{"compound": "bct In(101)/cubic Cu₃NbSe₄(110) interface", "method": "r²SCAN+rVV10", "remark": "this method failed a lab check: work of separation", "W_sep [J m⁻²]": 0.780}
{"compound": "P21/m V2O5(001) on Fm-3m PbTe(110)", "method": "r²SCAN+rVV10", "W_sep [J m⁻²]": 0.532, "closest atomic contact across the interface [Å]": 2.37, "interface dipole potential [eV]": 2.27}
{"compound": "anti-ThCr2Si2-type La₂BiO₂(103)/cubic Rb₂Te(110) interface", "method": "r²SCAN+rVV10", "remark": "this method failed a lab check: work of separation", "W_sep [J m⁻²]": 0.468}
{"compound": "Li(110) on CaF2(110) (fluorite structure)", "method": "r²SCAN+rVV10", "remark": "this method failed a lab check: a work of adhesion's change between two substrates", "W_sep [J m⁻²]": 0.870, "work of adhesion (lesser of the work of separation and twice the metal surface energy) [J m⁻²]": 0.871, "contact angle (CA) [°]": 53.9}
{"compound": "cubic ZnTe(110)/orthorhombic SrCaSi(100) interface", "method": "r²SCAN+rVV10", "W_sep [J m⁻²]": 1.23, "closest atomic contact across the interface [Å]": 2.29, "interface dipole potential [eV]": 2.41}
{"compound": "rhombohedral RbYS₂(0001)/orthorhombic La₃TaO₇(110) interface", "method": "r²SCAN+rVV10", "W_sep [J m⁻²]": 1.66, "closest atomic contact across the interface [Å]": 2.56, "interface dipole potential [eV]": -2.96}
{"compound": "Fm-3m SrSe(100) on F-43m ScPdSb(110), fit 2", "method": "r²SCAN+rVV10", "W_sep [J m⁻²]": 0.762, "closest atomic contact across the interface [Å]": 2.81, "interface dipole potential [eV]": -1.18}
{"compound": "hexagonal MoC(10-10)/B1 MgO(100) interface", "method": "r²SCAN+rVV10", "remark": "this method failed a lab check: work of separation", "W_sep [J m⁻²]": 1.15}